Calculated properties

hybrid DFT (HSE06) gives the (10-10) surface of Ba2SrS3 (space group P-3m1) (3.8 Å film) a calculated band gap of 2.2 eV.
DFT (r2SCAN) gives As substituting for Te (site 2 of 2) in CaAl2Te4 (space group Cccm) (1 in 16) a lattice constant a of 6.763 Å, a lattice constant b of 11.47 Å, a lattice constant c of 11.44 Å, a mean distance from the doped site to its 2 nearest neighbours of 2.429 Å and a change in volume per atom of -1.685 %.
DFT (r2SCAN) predicts that a neutral Ga-on-As antisite ($\mathrm{Ga_{As}}$) (next to 3 Ga and 1 In) in In$_2$Ga$_2$P$_3$As (space group Pm, no. 6) (32-atom cell, from the pure elements) (remark: doubtful) has a formation energy of 2.1 eV.
DFT (LDA) predicts that the neutral Ga vacancy ($\mathrm{V_{Ga}}$) in zinc blende gallium nitride (32-atom cell, Ga-rich) (remark: doubtful: it includes the strain energy of another functional's geometry) has a formation energy of 8.2 eV.
hybrid DFT (HSE06) gives S incorporated on the Br sublattice ($\mathrm{S_{Br}}$) in NaHClBr (space group Cm, no. 8) (1 in 9) a calculated widest gap near the Fermi level of 3.470 eV, a calculated gap between filled and empty levels of 2.330 eV, a net spin moment of the cell of 1 μB and a largest spin moment on one atom of 0.510 μB.
DSH predicts that vanadium incorporated on the Mo sublattice in majindeite (Mg$_2$Mo$_3$O$_8$) (1 in 6) has a net spin moment of the cell of 1 μB and a largest spin moment on one atom of 1.436 μB.
PBEsol+DMFT gives Mo incorporated on the Ga sublattice ($\mathrm{Mo_{Ga}}$) in chalcopyrite copper gallium diselenide (12.5% Mo) a largest lasting moment of a d shell in the paramagnet of 1.059 μB and a largest instantaneous moment of a d shell of 1.820 μB.
DFT (r2SCAN) predicts that the neutral Hf vacancy ($\mathrm{V_{Hf}}$) (10-fold site) in a sheet of hafnium selenide Hf$_3$Se$_2$ (20-atom cell) has a work function of 4.3 eV.
DFT (r2SCAN) predicts that the (11$\bar{2}$0) surface of SrCuO$_6$I (space group P312, no. 149) (10.3 Å film) has a mean distance to the nearest neighbour of 1.910 Å, a distance between the film's outermost nuclei of 10.02 Å and a shortest distance between two atoms of 1.779 Å.
hybrid DFT (HSE06) predicts that neutral Cu at an interstitial site ($\mathrm{Cu_{i}}$) in GaAl$_2$N$_2$As (space group P1, no. 1) (24-atom cell, from the pure elements) (remark: doubtful: it includes the strain energy of another functional's geometry) has a formation energy of 2.3 eV.
r2SCAN+rVV10 gives Tl2InTiCl6 (space group R-3) a largest spin moment on one atom of 0.880 μB.
DFT (r2SCAN) predicts that a neutral O vacancy (site 3 of 3) in Ag2P2O7 (space group C2/m) (33-atom cell) has a density of states within about 0.4 eV of the Fermi level of 0.303 states/eV per atom.
DFT (PBEsol) predicts that Hf2FeIn (space group P4/mmm) has a formation energy of -0.2 eV per atom.
BEEF-vdW gives the (010) surface of intermetallic MgSc$_6$Cu$_5$ (space group Cmmm, no. 65) (6.9 Å film) a work function of 3.6 eV.
DFT (r2SCAN) predicts that a neutral P-on-N antisite in Ga2Al2NP3 (space group R3m) (32-atom cell) has a mean outward shift of the defect site's first shell of neighbours of 0.264 Å and a largest shift of a host atom of 0.264 Å.
DFT (r2SCAN) gives AlGaGe$_2$O$_7$ (space group Cc, no. 9) (remark: doubtful) a hole mass (harmonic mean over directions) of 4.575 m_e.
r2SCAN+D3(BJ)-ATM predicts that a nanosheet of Mo$_5$S$_6$Se$_4$ (space group Cm, no. 8) (2 layers) has an electron affinity of 4.2 eV.
DFT (PBEsol) predicts that Sc2Pd2Sn (space group R-3m) has a lowest optical phonon at the zone centre (negative if imaginary) of 78.08 cm⁻¹.
DFT (r2SCAN) predicts that Al incorporated on the Ge sublattice ($\mathrm{Al_{Ge}}$) in tantalum niobium germanide TaNb$_2$Ge$_2$ (space group P4/mbm, no. 127) (1 in 12) has a substitution energy of -0.1 eV.
N12 gives Ni substituting for Fe in Fe2TiO5 (space group C2/c) (1 in 8) (remark: doubtful: it includes the strain energy of another functional's geometry) a substitution energy of 1.2 eV.
DFT (r2SCAN) gives the (11$\bar{2}$0) surface of barium hexafluorotitanate (BaTiF$_6$) (space group R$\bar{3}$m, no. 166) (11.1 Å film) an ionization potential of 9.4 eV.
DFT (r2SCAN) gives a neutral Au self-interstitial ($\mathrm{Au_{i}}$) in AcAuAsH (space group P3m1, no. 156) (32-atom cell) a largest shift of a host atom of 0.433 Å.
DFT (PBEsol) gives the (110) surface of intermetallic TaNiAl$_2$ (space group P4/mmm, no. 123) (6.0 Å film) a surface energy of 2.1 J/m².
DFT (LDA) predicts that the (001) surface of manganese disilicide (MnSi$_2$) (space group I4/mmm, no. 139) (3.7 Å film) has a work function of 4.9 eV.
SevenNet-l3i5 (machine-learned potential) gives the (10-10) surface of LaCoZn (space group P-62m) (12.1 Å film) a surface energy of 0.8 J/m².
DFT (LDA) gives the (100) surface of Y$_5$SiSe$_4$ (space group I4/m, no. 87) (4.5 Å film) (remark: doubtful: it includes the strain energy of another functional's geometry) a surface energy of 1.2 J/m².
DFT (PBEsol) predicts that RbNa$_2$SbO$_4$ (space group I222, no. 23) (remark: doubtful) has a hole mass (harmonic mean over directions) of 3.244 m_e.
DFT (r2SCAN) gives the (11$\bar{2}$0) surface of MoSiC$_2$ (space group R3m, no. 160) (9.3 Å film) a density of states within about 0.2 eV of the Fermi level of 0.422 states/eV per atom.
hybrid DFT (HSE06) gives the (010) surface of bismuth aluminum telluride BiAlTe$_3$ (space group P2$_1$/m, no. 11) (16.6 Å film) a calculated smallest direct gap of 1.510 eV.
DFT (r2SCAN) gives the (001) surface of intermetallic Mn$_5$Ga$_6$ (space group Immm, no. 71) (11.8 Å film) a work function of 4.4 eV.
r2SCAN+SOC predicts that Ge incorporated on the In sublattice ($\mathrm{Ge_{In}}$) in intermetallic RhCu$_2$In (space group P4/mmm, no. 123) (1 in 8) has a density of states within about 0.4 eV of the Fermi level of 0.269 states/eV per atom.
DFT (PBEsol) predicts that HfTi$_2$Fe$_3$Ir$_3$Ga$_3$ (space group Imm2, no. 44) has a formation energy of -0.6 eV per atom.